Computed values

r2SCANh predicts that InAg₁₆B₁₅Se₃₂ (I4̄, tetragonal) has a formation enthalpy of -0.17 eV/atom.
DFT-PBEsol predicts that MgCu4In (F-43m) has a formation enthalpy of -0.12 eV/atom.
r2SCAN+rVV10 gives In₂Zn₃F₈ (C2/m, monoclinic) a formation enthalpy of -2.33 eV/atom.
DFT-r2SCAN predicts that Ni₂₆Zr₁₃Si₂₆C (I4/m, tetragonal) (spin polarisation off) has a formation enthalpy of -0.79 eV/atom.
DFT-r2SCAN predicts that PbSr₂BaF₈ (R3̄m, rhombohedral) has a formation enthalpy of -3.81 eV/atom.
r2SCANh predicts that Be₁₅ZnSe₈S₈ (Fmm2, orthorhombic) has a formation enthalpy of -1.08 eV/atom.
DFT-r2SCAN gives enstatite (MgSiO₃) a formation enthalpy of -3.07 eV/atom. Measurements on it find a formation enthalpy of -1546.3 kJ/mol (orthoenstatite, 298 K, calorimetry).
B3LYP predicts that W₈Ba₇TlO₃₂ (I4̄, tetragonal) has a formation enthalpy of -2.76 eV/atom.
DFT-r2SCAN gives ErFe2Co3 (P6/mmm) a formation enthalpy of -0.18 eV/atom.
DFT-r2SCAN predicts that ScPr₁₅I₁₆O₈₀ (C2, monoclinic) has a formation enthalpy of -1.55 eV/atom.
r2SCAN0 predicts that Ca₇HgO₁₆ (P1, triclinic) has a formation enthalpy of -1.83 eV/atom.
r2SCAN+rVV10 gives Hg2CdTe2S (P3m1) a formation enthalpy of -0.30 eV/atom.
DFT-r2SCAN gives Ni₄LuP₂ (P4₂/mnm, tetragonal) a formation enthalpy of -0.86 eV/atom.
r2SCAN+rVV10 gives Y4HgSe2 (Cmcm) a formation enthalpy of -1.38 eV/atom.
DFT-r2SCAN gives Sn₈FeZn₇Cu₁₆S₃₂ (I4̄, tetragonal) a formation enthalpy of -0.56 eV/atom.
DFT-r2SCAN predicts that Ac4InTe3 (Cmmm) has a formation enthalpy of -1.49 eV/atom.
DFT-r2SCAN predicts that Ga₃ZnSm₂ (Fmmm, orthorhombic) has a formation enthalpy of -0.71 eV/atom.
DFT-r2SCAN gives Sc₅Se₃ (Pnma, orthorhombic) a formation enthalpy of -1.24 eV/atom.
r2SCAN+rVV10 predicts that Ta (Pm3̄n, cubic) has a formation enthalpy of 0.02 eV/atom.
r2SCAN+rVV10 gives SiSe (C2/m, monoclinic) a formation enthalpy of -0.28 eV/atom.
DFT-r2SCAN gives Zr₂₇SbTe₂₆ (P6̄m2, hexagonal) (spin polarisation off) a formation enthalpy of -1.03 eV/atom.
DFT-r2SCAN predicts that Sc16Cu32Ga15As (Im-3m) has a formation enthalpy of -0.40 eV/atom.
DFT-r2SCAN gives PtZnGa (P63/mmc) a formation enthalpy of -0.42 eV/atom.
r2SCAN+rVV10 predicts that BaAgBi (P63/mmc) has a formation enthalpy of -0.79 eV/atom.